* gaseous MnI2: PBE0-D3(BJ) central-atom-to-ligand Mn-I distance 2.519 Å, IAO net atomic charge on the central manganese atom 1.16 e, central-atom Mn charge from Bader charge analysis 1.13 e
* gaseous MnI2⁺, quintet, cation of: manganese diiodide: ωB97X-D3(BJ) Mn–I distance (center to ligand) 2.509 Å, ∠I–Mn–I 82 °